Computed values

At the r2SCAN+rVV10 level, Ag2Te4ICl (No. 5) shows a theoretical density of 5.67 g/cm³ and a cohesive energy E_c of 2.60 eV/atom.
According to r2SCAN+rVV10, Ba3In2O4S2 (Amm2) has a calculated energy gap of 2.60 eV.
According to r2SCAN, USc2P (No. 14) has a net magnetization of 0.00 μB per atom.
According to r2SCAN0, Cs2ThCl6 (No. 164) has a calculated energy gap of 7.52 eV.